Computed values

protonolysis reaction SnClI(g) + HI(g) → SnI₂(g) + HCl(g) by ωB97X-D3(BJ) -> Sn–Cl bond distance (reacting bond, first reactant) 2.35 angstrom, Mayer bond order in reactant 1 of the Sn–Cl bond involved in the reaction 1.01, Hirshfeld atomic charge on tin in reactant 1 0.42 e, second reactant's reacting H–I bond length 1.61 angstrom, Mayer's bond order for the reacting hydrogen-iodine bond in the second-listed reactant 0.99
SiH₄* dissociation to SiH₃* + H* on Cl/Mo(321) with 7.2 Cl atoms/nm², 1.11 nm² cell by harmonic transition-state theory on rev-vdW-DF2 (remark: this method missed its lab check on clean surfaces' barriers; an adsorbed state may be short-lived; it may split as it lands) -> log10 of the forward rate constant in s⁻¹ at 200 °C 13.0, log10 of the forward rate constant in s⁻¹ at 300 °C 13.1, log10 of the forward rate constant in s⁻¹ at 400 °C 13.1
α-aluminium oxide, complex of a substitutional carbon impurity at the oxygen site and a substitutional germanium impurity at the aluminum site, charge +1, C1 symmetry, local vibrational mode: the only one by DFT-r2SCAN (remark: its lab check passed, but had no case like this; may lie within the host's longitudinal optical band) -> harmonic wavenumber 923 1/cm, harmonic frequency with ¹³C substituted for ¹²C at the defect C atom 893 1/cm
In-doped antipolar orthorhombic Pbca ZrO₂ with 6.25% In on the cation sites and 1.56% charge-compensating O vacancies on the O sites, clamped to the polar phase's (001) plane at -2% biaxial strain, in its own lowest orientation, one quasi-random Zr30In2O63 cell by DFT-PBEsol (remark: not checked against measurements) -> shortest edge length of the pseudo-cubic unit cell 4.959 angstrom, intermediate pseudocubic lattice parameter 5.152 angstrom, longest pseudocubic lattice parameter 5.260 angstrom
bare Ag(111), ordered monolayer of the carboxylic acid C13H23F3O2 (R-COOH → RCOO* + ½ H2, R = 12,12,12-trifluorododecyl), 3.97 molecules per nm², 2 per cell by r2SCAN+rVV10 on rev-vdW-DF2 geometries (remark: this kind of calculation missed its lab check; such changes were mostly too negative) -> overlayer-induced change in work function ΔW 1.10 eV
Ge3≡Ge• dangling bond near the SiO₂/Ge(001) interface, 1.1 Å into the Ge from interface 2, total charge 0, reaction: Ge• + H2O → Ge-OH + H by HISS (remark: one path at one site in one model; the released atom ends up bonded, not free; a higher saddle may be missing; not checked against measurements) -> forward activation energy 1.84 eV, activation energy of the reverse reaction 0.70 eV
near-interfacial nitrogen vacancy in the SiO₂/GaN(11̄00) system, 0.5 Å into the GaN from interface 1 by DFT-HSE06 (remark: one site in one model; a metastable level; includes a wider rearrangement of the stack; this method missed its lab check) -> thermodynamic charge transition level ε(+2/+1) referenced to the GaN valence band maximum 1.34 eV
amorphous In-Zn mixed oxide with a molar In-to-Zn ratio of 1:2, In atom (bonded to 6 O; 3.99 Å from the defect) at an O vacancy holding one H (charge -1; as H on metal; the missing O was bonded to 3 In and 1 Zn; nearest metals In at 2.2 Å, In at 2.2 Å, Zn at 2.3 Å, In at 2.3 Å and In at 3.1 Å) by DFT-r2SCAN (remark: not checked against measurements; a learned potential made the glass; it may ionize in a larger cell; metals trap two of the electrons, and in HSE06 such forms are almost never as stable as charge +1; without the cell's charged background, about 0.2 eV higher per unit of positive charge; with the core hole its sign may differ) -> initial-state In 1s core-level shift (CLS) from the mean In binding energy in the defect-free film 0.12 eV, initial-state In 1s core-level binding energy shift relative to the same atom in the defect-free structure 0.09 eV
clean (111) surface of Cu₂O, F atom (bonded to 2 Cu of the surface) of reacted NF3 (split into NO (with O from the slab, with no bond to the surface) and 3 × F (on Cu)), coverage 0.81 per nm² by r2SCAN ΔSCF on r2SCAN+rVV10 geometries (remark: not checked against measurements; another termination may be more stable; the surface is metastable, as it has a lower form; includes a rearrangement of the slab; other products may be lower) -> F 1s CLS in the initial-state approximation, relative to F bonded to N in isolated NF₃ molecules -3.37 eV
F-terminated amorphous HfO₂ (6.7 F nm⁻²), F atom (bonded to W, and to Hf of the surface; one of 3 alike) of intact adsorbed WF6, coverage 0.84 per nm² by r2SCAN+rVV10 (remark: one small patch, and a learned potential made the glass; the surface is metastable, as it has a lower form; a bond of the surface opens) -> internuclear distance of the fluorine-tungsten bond 2.05 angstrom, r(F_ads–Hf_surf) 2.19 angstrom, height above the topmost non-hydrogen atom of the adsorbate-free surface -1.7 angstrom
gaseous SiF3(O2CH), name: trifluoro(formato)silane by G0W0@ωB97X-D3(BJ)//ωB97X-D3(BJ) -> IE of occupied level 1, numbered from the top with degenerate levels merged 12.3 eV, IE of occupied level 2, numbered from the top with degenerate levels merged 13.5 eV, IE of occupied level 3, numbered from the top with degenerate levels merged 14.7 eV, IE of occupied level 4, numbered from the top with degenerate levels merged 16.2 eV, IE of occupied level 5, numbered from the top with degenerate levels merged 16.5 eV, IE of occupied level 6, numbered from the top with degenerate levels merged 17.3 eV
amorphous Ga-Zn mixed oxide with a molar Ga-to-Zn ratio of 5:1, Ga atom (bonded to 5 O; 3.36 Å from the defect) at an O vacancy holding one H (charge -1; as H on metal; the missing O was bonded to 3 Ga and 1 Zn; nearest metals Ga at 1.6 Å, Ga at 1.7 Å, Ga at 2.3 Å, Zn at 2.6 Å and Ga at 3.4 Å) by LAK on r2SCAN geometries (remark: such values missed their lab check; a learned potential made the glass; metals trap two of the electrons) -> ⁷¹Ga quadrupolar coupling constant C_Q -10.9 MHz